With r²SCAN, we obtain for silicon solute at the Σ3[1-10](112) symmetrical tilt grain boundary in body-centered cubic molybdenum (1 solute atom per 0.73 nm²) (remark: this method missed its lab check) a min E_seg vs. substitutional solute in bulk Mo (E_seg < 0: segregation favored) of -0.19 eV.